| Compound | Space group | Functional | Result | experiment |
|---|---|---|---|---|
| BC8N | Cc, no. 9 | derived from diffusion Monte Carlo on cohesion (with LDA's fixed nodes) and from the RPA on formation and cohesion (on r²SCAN's orbitals) | RPA underbinding in the cohesive energy 0.48 eV per atom | - |
| cubic BZO | Pm-3m, no. 221 | DFT-r2SCAN | E_f -3.60 eV per atom | formation enthalpy -1779.5 kJ/mol (298 K) |